Computed values

Co4Pt5(110) slab [I4/mmm], outermost layer Co, subsurface 2 Pt; r2SCAN meta-GGA; outer atoms move out from slab middle (Co): -0.22 Å
Zr5Sn3Si(10-11) slab [P6_3/mcm], outermost layer a half-occupied layer of Zr2Si, subsurface Sn; r2SCAN meta-GGA; outer atoms move out from slab middle (Zr): -0.33 Å; outer atoms move out from slab middle (Si): 0.23 Å
MnCoP(210) slab [Pnma], outermost layer P, subsurface Mn; r2SCAN meta-GGA; outer atoms move out from slab middle (P): 0.07 Å
hexagonal NiTe(10-10) slab, outermost layer Te, subsurface 2 Ni; r2SCAN meta-GGA; outer atoms move out from slab middle (Te): -0.09 Å
Ta10W(51-1) slab [C2/m], outermost layer Ta10W, subsurface Ta10W; r2SCAN meta-GGA; outer atoms move out from slab middle (Ta): -0.09 Å; outer atoms move out from slab middle (W): -0.19 Å
Ge4Se3S [Pmn21], (010) surface, ending in Ge2Se2 over Ge2SeS; r2SCAN meta-GGA; outer atoms move out from slab middle (Se): -0.17 Å; outer atoms move out from slab middle (Ge): -0.31 Å
beta-SnSe(111) slab [Cmcm], outermost layer SnSe, subsurface SnSe; r2SCAN+rVV10; outer atoms move out from slab middle (Se): -0.02 Å; outer atoms move out from slab middle (Sn): -0.14 Å
orthorhombic Co2Si(013) slab, outermost layer Co2Si, subsurface Co2Si; r2SCAN meta-GGA; outer atoms move out from slab middle (Si): 0.02 Å
LaRh3Si2(101) slab [Imma], outermost layer a half-occupied layer of Rh, subsurface 2 Si; r2SCAN meta-GGA; outer atoms move out from slab middle (Rh): -0.31 Å
K3Zn2F7 [I4/mmm], (001) surface, ending in F over K; r2SCAN meta-GGA; outer atoms move out from slab middle (F): -0.01 Å
NbPt2Zn(101) slab [P4/mmm], outermost layer a half-occupied layer of Zn, subsurface Pt; r2SCAN meta-GGA; outer atoms move out from slab middle (Zn): -0.15 Å
GaRuSbO6(100) slab [P4_2nm], outermost layer O (out of 3 O), subsurface 2 O (out of 3 O) and GaRuSb; r2SCAN meta-GGA; outer atoms move out from slab middle (O): 0.12 Å
H-LaBO3(001) slab [P2_1/m], outermost layer 2 O, subsurface La; r2SCAN meta-GGA; outer atoms move out from slab middle (O): -0.04 Å
D023 ZrAl3(101) slab, outermost layer a half-occupied layer of Al, subsurface Al, Al and Zr; r2SCAN meta-GGA; outer atoms move out from slab middle (Al): 0.01 Å
TbZn3(101) slab [Pnma], outermost layer TbZn, subsurface Zn; r2SCAN meta-GGA; outer atoms move out from slab middle (Tb): -0.20 Å; outer atoms move out from slab middle (Zn): 0.02 Å
tetragonal Ta(001) slab [P-42_1m], outermost layer a half-occupied layer of Ta, subsurface 11 Ta; r2SCAN meta-GGA; outer atoms move out from slab middle (Ta): -0.14 Å